DFT results

Formula & System & Method & Remark & Result \\
\hline
hydroxyl-terminated α-Al$_2$O$_3$(0001), 15.3 bridging OH per nm² & reaction O-H* + HfCl4 → O-HfCl3* + HCl (first ligand exchange), 1.37 nm² cell & transition-state theory on HSE06-D3(BJ)//r²SCAN+rVV10 & r2SCAN+rVV10 missed its lab check on barriers & log10 of the rate constant in s⁻¹ from the adsorbed state at 100 °C -0.6; log10 of the rate constant in s⁻¹ from the adsorbed state at 200 °C 2.3; log10 of the rate constant in s⁻¹ from the adsorbed state at 300 °C 4.2; log10 of the rate constant in s⁻¹ from the adsorbed state at 400 °C 5.6 \\
otherwise Cl-saturated Si(001)(2×1) & reaction SiH2Cl2(g) → SiH2Cl* + Cl* (dissociative adsorption) at the two atoms of one dimer (bare Si and bare Si), 2.36 nm² cell & transition-state theory on HSE06-D3(BJ)//r²SCAN+rVV10 with a ωB97M-V cluster correction & r2SCAN+rVV10 missed its lab check on barriers & log10 of the rate constant in s⁻¹ from the adsorbed state at 800 °C 11.2; log10 of the rate constant in s⁻¹ from the adsorbed state at 1000 °C 11.3 \\
α-cristobalite SiO$_2$(101) with single silanols (one OH per surface Si) at 4.9 per nm² & reaction O-Zr(C5H5)(NMe2)2* + O3 → O-Zr(NMe2)2(C5H5O3)* (oxidant's insertion; following O-H* + ZrCp(NMe2)3 → O-Zr(C5H5)(NMe2)2* + HNMe2; the grafted Zr is bonded to one O of the surface), 1.63 nm² cell & transition-state theory on HSE06-D3(BJ)//r²SCAN+rVV10 & not checked against measurements; an electron probably moves on adsorption; one determinant describes ozone poorly; the surface has already gained unpaired spins & log10 of the rate constant in s⁻¹ from the adsorbed state at 100 °C -1.2; log10 of the rate constant in s⁻¹ from the adsorbed state at 200 °C 1.5; log10 of the rate constant in s⁻¹ from the adsorbed state at 300 °C 3.2; log10 of the rate constant in s⁻¹ from the adsorbed state at 400 °C 4.5 \\
Ge monolayer on Si(001)-(2×1), bare except at the reaction site & reaction PH2* → PH* + H* (decomposition of an adsorbed fragment; the group's H moves to a surface Ge atom that is two bonds from its site, and its P atom bonds to a surface Ge atom that is two bonds from its site) at the two atoms of one dimer (Ge-PH2 and Ge-H), 2.36 nm² cell & transition-state theory on rev-vdW-DF2//r²SCAN+rVV10 & r2SCAN+rVV10 missed its lab check on barriers; a spin crossing wasn't calculated; a state with two lone dangling bonds may have a lower, spin-polarized form & log10[k(400 °C)/s⁻¹] 3.4; log10[k(600 °C)/s⁻¹] 5.5; log10[k(800 °C)/s⁻¹] 6.8; log10[k(1000 °C)/s⁻¹] 7.8 \\
Mo(110) with a terrace F coverage of 0.9 nm⁻² & etch step *Mo + *F → MoF(g) (the Mo is an adatom, and takes F from the terrace), 1.12 nm² cell & transition-state theory on RPBE//r²SCAN+rVV10 & not checked against measurements; a higher saddle may lie on the way; the products lie above the transition state & lg(k/s⁻¹) for passage over the barrier at 25 °C 7.9; lg(k/s⁻¹) for passage over the barrier at 250 °C 10.1; lg(k/s⁻¹) for passage over the barrier at 600 °C 11.3 \\
otherwise clean Si(001)-2×1 with one C atom substituted at the nearest equivalent top-layer site that is not bonded to the site & reaction GeH3* → GeH2* + H* (decomposition of an adsorbed fragment; the group's H moves to a surface Si atom that is three or more bonds from its site, and its Ge atom bonds to a surface Si atom that is bonded to its site) at the two atoms of one dimer (Si-GeH3 and Si-H), 2.36 nm² cell & transition-state theory on HSE06-D3(BJ)//r²SCAN+rVV10 & r2SCAN+rVV10 missed its lab check on barriers; a bare dimer is flat rather than buckled in some state; a higher saddle may lie on the way; a spin crossing wasn't calculated; a structure isn't fully relaxed & log10[k(400 °C)/s⁻¹] 5.8; log10[k(600 °C)/s⁻¹] 7.3; log10[k(800 °C)/s⁻¹] 8.2; log10[k(1000 °C)/s⁻¹] 8.8 \\
aminated monoclinic HfO2(001), with 3.8 bridging NH2 and 3.8 bridging OH per nm² & etch step *Hf + *NH2 + HF(g) + NH3(g) → *Hf-F + NH3(g) + NH3(g) (HF turning NH2 into NH3, with NH3 as the proton's relay), 1.06 nm² cell & transition-state theory on rev-vdW-DF2//r²SCAN+rVV10 & not checked against measurements; a lower path may exist; the products lie above the transition state; the surface is metastable, as it has a lower form & log10 of the rate constant (s⁻¹) from the adsorbed state at 25 °C 11.2; log10 of the rate constant (s⁻¹) from the adsorbed state at 250 °C 11.7; log10 of the rate constant (s⁻¹) from the adsorbed state at 600 °C 11.9 \\
Pt(111) with 0.9 O per nm² on its terrace & etch step *PtO + *O → PtO2(g) (the Pt is an adatom, and takes O from the terrace), 1.07 nm² cell & transition-state theory on rev-vdW-DF2//r²SCAN+rVV10 & not checked against measurements; its electronic state is in doubt; the products lie above the transition state & lg(k/s⁻¹) for passage over the barrier at 25 °C 2.1; lg(k/s⁻¹) for passage over the barrier at 250 °C 7.0; lg(k/s⁻¹) for passage over the barrier at 600 °C 9.6 \\